Computed values

Ag2AuI3 in P3m1 / r2SCAN meta-GGA / ρ: 6.29 g/cm³ / ΔE vs. competing phases: 66 meV/atom / atomization energy per atom: 2.33 eV per atom